Computed values

atomic Cl on the (2×1)-reconstructed germanium (100) surface whose dimers each carry one SH and one H, with SH always on the same side of the row, surface concentration 0.78E14 cm-2 | RPBE-D3//r2SCAN+rVV10 (remark: not checked against measurements; a self-trapped state could be lower; the gap nearly closes, so it's sensitive to the cell and method) | E$_{ads}$ (negative for stable adsorption) -1.92 eV | E$_{ads}$ (vs. ½ Cl$_{2}$) -0.63 eV
gas-phase formation of SiF$_{3}$I and HF from SiF$_{4}$ and HI by protonolysis | transition-state theory with Eckart tunneling on PW6B95-D3(BJ)//ωB97X-D3(BJ) (remark: the same calculation in ωB97M-V missed its lab check on rates) | log10 rate constant (cm3 molecule-1 s-1, 100 °C, high-P limit) -36.8 | log10 rate constant (cm3 molecule-1 s-1, 200 °C, high-P limit) -31.6 | log10 rate constant (cm3 molecule-1 s-1, 300 °C, high-P limit) -28.2 | log10 rate constant (cm3 molecule-1 s-1, 400 °C, high-P limit) -25.8
inward diffusion of C at the W(110) surface, 1.8 C atoms/nm², from its most stable site on the surface to that up to 2.15 Å deep | RPBE + harmonic transition-state theory on rescaled rev-vdW-DF2 geometries and vibrations | log₁₀(k/s⁻¹) at 200 °C -11.5 | log₁₀(k/s⁻¹) at 300 °C -7.3 | log₁₀(k/s⁻¹) at 400 °C -4.3
decomposition of CH$_{2}$CH* into C$_{2}$H$_{2}$* and H* over the Mo/Si-terminated (110) facet of MoSi$_{2}$ in its tetragonal phase | rev-vdW-DF2 (remark: not checked against measurements) | reaction energy with each species adsorbed separately -0.40 eV
Mo(OH) adsorbed on Mo(111) | r2SCAN+rVV10//rev-vdW-DF2 (remark: the same calculation in rev-vdW-DF2 missed its lab check) | energy of formation from Mo(s), H$_{2}$O(g) and H$_{2}$(g) -1.54 eV
gallium nitride (GaN), Ga-site Au | r2SCAN (remark: the spin is unsure) | number of unpaired electrons (q = +1) 3 | number of unpaired electrons (q = -1) 1 | number of unpaired electrons (q = -2) 0.0 | local magnetic moment on the Au atom in charge state +1, within its PAW sphere 0.74 μB | local magnetic moment on the Au atom in charge state -1, within its PAW sphere 0.28 μB
amorphous In-Ga-Zn-O (In:Ga:Zn = 4:2:3), O atom (bonded to 2 In and 1 Zn; 1.86 Å from the defect) at interstitial H (charge +1; as a hydroxyl; nearest metals Zn at 2.4 Å, Zn at 2.5 Å, Zn at 2.6 Å, In at 2.8 Å and In at 3.6 Å) | LAK on r2SCAN geometries (remark: such values missed their lab check; a learned potential made the glass; includes a lasting rearrangement of the glass) | ¹⁷O C_Q 3.81 MHz
the gas-phase reaction Si(CH3)3(OCH3) + Si(O)(OSiH3)3 → Si(CH2)(CH3)2(OCH3) + Si(OH)(OSiH3)3, second reactant: a molecular model of a non-bridging oxygen, which is an Si-O radical; surface modeled: silica | r2SCAN-D4//ωB97X-D3(BJ) (remark: not checked against measurements) | enthalpic barrier at 298 K from infinitely separated reactants along the doublet reaction path -43.1 kJ mol⁻¹
amorphous In-Ga-Zn oxide (In:Ga:Zn = 5:1:6), H atom (neighbours In at 1.87 Å (which has 5 O), In at 2.09 Å (5 O); nearest O at 2.67 and 2.72 Å) at an O vacancy holding two H (charge +2; as one H on metal and a hydroxyl; the missing O was bonded to 3 In; nearest metals In at 2.0 Å, In at 2.3 Å, In at 2.6 Å, In at 2.9 Å and In at 3.3 Å) | r2SCAN (remark: such values missed their lab check, which had only other elements; a learned potential made the glass) | ²H quadrupolar coupling constant (C_Q) 0.052 MHz | EFG tensor asymmetry 0.15
HNEt2 adsorbed on Ru(0001), with a quarter layer of O in hcp hollows (2×2), associative (non-dissociative) adsorption at 0.99 nm⁻² | vdW-DF2 | shortest bond from adsorbate N to surface Ru 2.47 Å
isolated TiO$_{2}$(001) slab of 6 cation layers cleaved from bulk anatase (I41/amd), 2×2 slab, coverage of 3 HCl per 57 Å² on each face | r2SCAN+rVV10 (remark: not checked against measurements) | surface formation energy (mean of both faces, relative to the crystal and free HCl at 0 K) 0.10 J m-2 | adsorption energy per HCl relative to the bare film (negative if favorable) -1.488 eV
O$_{2}$_ad → 2 O_ad on Rh(111) with a preadsorbed O layer of 9.9 atoms nm⁻², slab area 1.01 × 10⁻¹⁴ cm² per cell | optB88-vdW//rev-vdW-DF2 (remark: the same calculation in rev-vdW-DF2 missed its lab check on clean surfaces' barriers; the layer rearranges into a higher form than its reference, and a lower one may exist; the search may have missed a lower arrangement of the layer) | activation barrier relative to the adsorbed reactant 0.59 eV | reverse reaction barrier with respect to separately adsorbed products 1.77 eV | ΔE$_{TS}$ relative to the clean surface (gas-phase reference for both) 1.81 eV
IrGa2 (Cmcm), r2SCAN structure, axes a < c < b | PBEsol | ballistic conductance per unit area across the (111) plane 0.537 ×10¹⁵ S/m²
V_O near the a-Al$_{2}$O$_{3}$/a-InGa$_{3}$Zn$_{2}$O$_{8}$ interface, site in the amorphous InGa$_{3}$Zn$_{2}$O$_{8}$ film, 0.3 Å off interface 1, bonds to 1 aluminum, 1 gallium and 1 zinc | HISS (remark: one site in one model; the glass itself may hold the carrier; includes a wider rearrangement of the stack; not converged with the cell's size; a lower structure may be missing; the same calculation in HSE06 missed its lab check) | (+2/0) charge transition level above the VBM of amorphous InGa$_{3}$Zn$_{2}$O$_{8}$ 3.56 eV
W(110) (clean) vs. a-SiO$_{2}$ (4.1 OH nm⁻²), initial uptake of HfCl4 after the inhibitor trichloro(propyl)silane (100 Pa; a layer with a one-molecule gap in each cell wherever it stays), precursor partial pressure 10 Pa | transition-state theory on optB88-vdW//r2SCAN+rVV10 (no better than guessing on published processes) (remark: r2SCAN+rVV10 missed its lab check on sticking probabilities; first steps on ideal surfaces, not a film's selectivity; one patch of a glass that a learned potential made; the slab has a lower form; this approach missed its lab check on selectivity; uptake on W(110) is rough) | decadic logarithm of the uptake rate ratio r(W(110))/r(SiO$_{2}$) at 150 °C 0.0 | decadic logarithm of the uptake rate ratio r(W(110))/r(SiO$_{2}$) at 250 °C 0.0
reaction Mo(CO)* → Mo* + CO* on Mo/N-terminated β-Mo2N(001) | harmonic transition-state theory on rev-vdW-DF2 (remark: this method missed its lab check on barriers; an earlier saddle may be higher) | log10(k$_{1}$/s⁻¹), forward step, T = 200 °C 8.8 | log10(k$_{1}$/s⁻¹), forward step, T = 300 °C 9.6 | log10(k$_{1}$/s⁻¹), forward step, T = 400 °C 10.2 | log10 of the reverse rate constant in s⁻¹ at 300 °C, per site at unit coverages 9.5